According to PBEsol, Mn14FeGa (Amm2) (remark: doubtful) has a cell parameter a of 8.007 angstrom, a lattice constant b of 4.910 angstrom, a unit-cell edge length c of 8.582 angstrom, a D_calc of 8.807 g/cm³ and a mean NN distance of 2.390 angstrom.

According to r2SCAN, CoNi3Ge2Si2 (Amm2) has a cell parameter a of 3.219 angstrom, a lattice constant b of 6.319 angstrom, a unit-cell edge length c of 9.457 angstrom, a D_calc of 7.537 g/cm³ and a mean NN distance of 2.342 angstrom.